Computed values

Formula & System & Theory & Remark & Pairing energy (Fermi level at the conduction band minimum, positive means attraction) [eV] \\
\hline
rutile tin dioxide & vacancy-F pair (V_Sn–F_O) & HSE06 & F_O–v_Sn can rearrange into a lower defect; v_Sn(-4) may not be converged; v_Sn can rearrange into a lower defect & 2.77 \\